HfO<sub>2</sub> in the centrosymmetric orthorhombic Pbcn structure with tantalum substituting for 12.5% of the cations and nitrogen for 6.25% of the anions, cell and ions relaxed to zero stress, single Hf<sub>28</sub>Ta<sub>4</sub>O<sub>60</sub>N<sub>4</sub> SQS cell / r²SCAN+rVV10 (remark: not checked against measurements) / shortest pseudocubic lattice parameter 4.885 Å / median of the three pseudocubic lattice parameters 5.185 Å / longest pseudocubic axis 5.712 Å
P42/nmc Hf<sub>0.5</sub>Zr<sub>0.5</sub>O<sub>2</sub> containing 6.25 cation% Gd, 3.12 cation% Ti and compensating vacancies on 1.56% of O sites, cell and ions relaxed to zero stress, single Zr<sub>15</sub>Hf<sub>14</sub>Gd<sub>2</sub>TiO<sub>63</sub> SQS cell / DFT-LDA (remark: not checked against measurements) / shortest pseudocubic lattice parameter 5.039 Å / median of the three pseudocubic lattice parameters 5.039 Å / longest pseudocubic axis 5.092 Å
tetragonal (P42/nmc) Hf0.5Zr0.5O2 with La on 6.25% of the cation sites, compensating vacancies on 1.56% of the O sites and uncompensated vacancies on 3.12% of the O sites, stress-free, one quasi-random Hf15Zr15La2O61 cell / GGA-PBEsol (remark: not checked against measurements; the tetragonal cell is distorted, and is tetragonal only on average) / shortest pseudocubic lattice parameter 5.099 Å / median of the three pseudocubic lattice parameters 5.105 Å / longest pseudocubic axis 5.176 Å
tetragonal P42/nmc ZrO<sub>2</sub> with Ga and V substituting 6.25% and 6.25% of the cations, respectively, cell and ions relaxed to zero stress, single Zr<sub>28</sub>Ga<sub>2</sub>V<sub>2</sub>O<sub>64</sub> SQS cell / DFT-LDA (remark: not checked against measurements; the tetragonal cell is distorted, and is tetragonal only on average) / shortest pseudocubic lattice parameter 5.025 Å / median of the three pseudocubic lattice parameters 5.040 Å / longest pseudocubic axis 5.143 Å
P42/nmc Hf<sub>0.5</sub>Zr<sub>0.5</sub>O<sub>2</sub> containing 6.25 cation% Al, 6.25 cation% Gd and compensating vacancies on 3.12% of O sites, cell and ions relaxed to zero stress, single Hf<sub>14</sub>Zr<sub>14</sub>Al<sub>2</sub>Gd<sub>2</sub>O<sub>62</sub> SQS cell / r²SCAN (remark: not checked against measurements; the tetragonal cell is distorted, and is tetragonal only on average) / shortest pseudocubic lattice parameter 5.108 Å / median of the three pseudocubic lattice parameters 5.112 Å / longest pseudocubic axis 5.169 Å
polar Pca2₁ phase of HfO<sub>2</sub> with 3.12 cat.% Ca and compensating vacancies on 1.56% of O sites, epitaxially strained to the (001) plane of the polar phase at -3% biaxial strain, in its own lowest-energy orientation, single Hf<sub>31</sub>CaO<sub>63</sub> SQS / GGA-PBEsol (remark: not checked against measurements) / shortest pseudocubic lattice parameter 4.870 Å / median of the three pseudocubic lattice parameters 5.075 Å / longest pseudocubic axis 5.292 Å
monoclinic (P21/c) ZrO2 with In on 12.5% of the cation sites and Nb on 12.5% of the cation sites, stress-free, one quasi-random Zr24In4Nb4O64 cell / DFT-LDA (remark: not checked against measurements) / shortest pseudocubic lattice parameter 5.068 Å / median of the three pseudocubic lattice parameters 5.171 Å / longest pseudocubic axis 5.226 Å
vacancy-compensated Sr-doped Hf<sub>0.75</sub>Zr<sub>0.25</sub>O<sub>2</sub> (monoclinic, P21/c) with 6.25% Sr on cation sites and 3.12% vacancies on O sites, cell and ions relaxed to zero stress, single Hf<sub>23</sub>Zr<sub>7</sub>Sr<sub>2</sub>O<sub>62</sub> SQS cell / DFT-LDA (remark: not checked against measurements) / shortest pseudocubic lattice parameter 5.064 Å / median of the three pseudocubic lattice parameters 5.186 Å / longest pseudocubic axis 5.234 Å